With AFQMC, we obtain for Na4HF3 [Pm-3m] a volume per atom of 12.6 Å3/atom.

Calculations on NaMg₂AlS₄ [I4̄2m, no. 121] with MACE-MPA-0 (machine-learned potential) yield a volume per atom of 23.0 Å3/atom.

With vdW-DF-cx, we obtain for FeCoS₂ [P4̄m2, no. 115] a volume per atom of 15.2 Å3/atom.

With PBEsol, we obtain for MgLaRu₂Ge₂ [P4mm, no. 99] a volume per atom of 19.5 Å3/atom.

Calculations on LaSc₂NO₂ [P3̄m1, no. 164] with LDA yield a volume per atom of 12.3 Å3/atom.

Calculations on InGa3P3As [R3m] with LDA yield a volume per atom of 21.7 Å3/atom.

With SevenNet-l3i5 (machine-learned potential), we obtain for BeZn₃Se₄ [Pm, no. 6] ((010) biaxial strain, ε = +1.6%) a volume per atom of 22.6 Å3/atom.

Calculations on BaZn₂AlGe [Imm2, no. 44] with MS2 yield a volume per atom of 21.4 Å3/atom.